1. dissociation of BOC(CH3)(CHC(CH3)(O))* into acac* and B* on Pt(111), acac: acetylacetonate: RPBE//rev-vdW-DF2 (remark: not checked against measurements) reaction energy (each species adsorbed separately) 1.44 eV
2. MoC in P-6m2, Zn migration by the interstitial mechanism: r²SCAN Bader charge of Zn (in the lowest state) 0.18 e, magnetic moment of Zn (in the lowest state) 0 μB, relaxation volume (in the lowest state) 14.9 Å³, shortest Zn-C distance (in the lowest state) 1.86 Å, shortest Zn-Mo distance (in the lowest state) 2.34 Å
3. amorphous In-Ga-O with In:Ga = 3:1, O atom (of a hydroxyl; neighbours In at 2.14 Å (which has 6 O), In at 2.24 Å (6 O); H at 0.982 Å; 0.98 Å from the defect) at interstitial H (charge -1; as a hydroxyl; nearest metals In at 2.6 Å, In at 2.6 Å, In at 2.7 Å, In at 2.7 Å and In at 3.1 Å): r²SCAN (remark: such values missed their lab check; a learned potential made the glass; metals trap two of the electrons, and in HSE06 such forms are almost never as stable as charge +1; includes a lasting rearrangement of the glass) quadrupole coupling C_Q of ¹⁷O 5.93 MHz, field-gradient asymmetry η 0.71
4. wurtzite GaN in P63mc, Al on Ga's site next to Li on Ga's site, net spin 3 μB at charge +1 and 2 μB at charge 0: DD-r2SCAN (remark: the same atoms are lower as another defect; the spin is unsure; from an extrapolated curve; such values missed their lab check) relaxation energy (charge +1, from the geometry of charge 0) 0.61 eV, Huang Rhys factor (charge +1, from the geometry of charge 0) 15